Calculated properties

formula  system  functional  remark  quadrupole coupling constant C_Q of ¹¹⁵In [MHz]
am-InGaZnO4  In atom (bonded to 5 O; to 6 O without the defect; 2.60 Å from the defect) at an O vacancy (charge +2; the missing O was bonded to 3 In and 1 Ga; nearest metals Ga at 2.2 Å, In at 2.2 Å, In at 2.3 Å, In at 2.6 Å and Ga at 3.4 Å)  LAK on r2SCAN geometries  such values missed their lab check, which had only other elements; a learned potential made the glass; the sign means little, as η is near 1  289